Simulation summary

GeSe (Imm2), (010) surface, 15.8 Å film / r2SCAN / surface energy 0.19 J/m²
(001)-oriented Ge6Ir4La surface (#121), 4.5 Å thin film / PET-OMat-S (machine-learned potential) / surface energy 1.11 J/m²
(11-20)-oriented AlAsC2Nb4 surface (#187), 8.0 Å thin film / AM05 (remark: doubtful: it includes the strain energy of another functional's geometry) / surface energy 2.69 J/m²
Fe2Co3Pt4 (C2/m), (001) surface, 22.5 Å film / PBEsol / surface energy 2.66 J/m²
(100)-oriented Pt7V surface (#139), 5.8 Å thin film / MEAM (force field) / surface energy 2.43 J/m²
(110)-oriented C2CrNb2W surface (#99), 11.1 Å thin film / PET-OMat-S (machine-learned potential) / surface energy 1.93 J/m²
(001)-oriented Ba2Cu4Zn5 surface (#12), 18.7 Å thin film / GAM (remark: doubtful: it includes the strain energy of another functional's geometry) / surface energy 0.53 J/m²
(11-20)-oriented Co4Ga3Zn surface (#166), 6.0 Å thin film / HSE06 (remark: doubtful: it includes the strain energy of another functional's geometry) / surface energy 0.50 J/m²
(100)-oriented BaBi2Mg surface (#129), 4.7 Å thin film / r2SCAN (remark: doubtful: it includes the strain energy of another functional's geometry) / surface energy 0.54 J/m²
(11-20)-oriented LaNO2Sc2 surface (#164), 9.7 Å thin film / PBEsol / surface energy 2.01 J/m²
(10-10)-oriented Au3Cu2Zr3 surface (#189), 17.8 Å thin film / PBEsol / surface energy 1.84 J/m²
(001)-oriented Br5InK4 surface (#87), 13.1 Å thin film / WC (remark: doubtful: it includes the strain energy of another functional's geometry) / surface energy 0.10 J/m²
(11-20)-oriented Cd4MgS2Te3 surface (#160), 8.8 Å thin film / r2SCAN / surface energy 0.27 J/m²
(110)-oriented Al3Co2Ti surface (#123), 9.9 Å thin film / r2SCAN / surface energy 2.24 J/m²
rhodium(III) oxide (Rh2O3) (#60), (100) surface plane, 14.5 Å thin film / SCAN+rVV10 (remark: doubtful: it includes the strain energy of another functional's geometry) / surface energy 1.88 J/m²
(010)-oriented Ag2Ba2Sn surface (#15), 12.6 Å thin film / r2SCAN+D3(BJ) (remark: doubtful: it includes the strain energy of another functional's geometry) / surface energy 0.84 J/m²
(0001)-oriented Al2Pt3 surface (#194), 19.4 Å thin film / MEAM (force field) / surface energy 1.37 J/m²
(100)-oriented PtTa5 surface (#65), 10.0 Å thin film / HSE06 (remark: doubtful: it includes the strain energy of another functional's geometry) / surface energy 3.02 J/m²
(11-20)-oriented CHf6N2 surface (#162), 11.1 Å thin film / vdW-DF3-opt2 (remark: doubtful: it includes the strain energy of another functional's geometry) / surface energy 2.71 J/m²
(010)-oriented Ru6V5Zn surface (#65), 18.9 Å thin film / LDA (remark: doubtful: it includes the strain energy of another functional's geometry) / surface energy 3.26 J/m²
(100)-oriented Pt7Si2Zn surface (#139), 5.9 Å thin film / r2SCAN / surface energy 1.85 J/m²
(100)-oriented Pb2SeTe surface (#31), 6.8 Å thin film / WC (remark: doubtful: it includes the strain energy of another functional's geometry) / surface energy 0.45 J/m²
(100)-oriented AlHfIr2Sr surface (#119), 17.0 Å thin film / SevenNet-0 (machine-learned potential) / surface energy 1.15 J/m²
(100)-oriented AlAs3BGa surface (#44), 9.4 Å thin film / LDA (remark: doubtful: it includes the strain energy of another functional's geometry) / surface energy 0.86 J/m²